Simulation summary

Cu7FeSn4Se4S8 (P1, triclinic)
functional: r²SCAN
formation enthalpy: -0.38 eV atom⁻¹

NaCu2S2 (P-3m1, trigonal)
functional: r²SCAN
crystal density: 4.19 g/cc
ΔE vs. competing phases: -12 meV/atom
crystal binding energy relative to isolated atoms: 3.60 eV atom⁻¹
density of states at the Fermi energy: 0.64 per eV per atom